rock salt niobium monocarbide in #225; r2SCAN; DOS near EF (about ±0.4 eV): 0.353 states/eV per atom; unscreened plasma energy averaged over polarisation directions: 7.662 eV; ρ × λ (directional average): 7.162 10⁻¹⁶ Ω m²
tetragonal Hg3STe2 in #119; Stillinger-Weber (force field); incompressibility: 49 GPa